First-principles data

GGA-PBEsol run on C at the Σ17 (410)[001] symmetric tilt grain boundary in fcc Cu, 1.26 solutes per nm² of boundary (remark: the same calculation in r2SCAN missed its lab check) finished: solute segregation energy from its most stable site in bulk Cu to the most favourable segregation site (negative for exothermic segregation) = -0.98 eV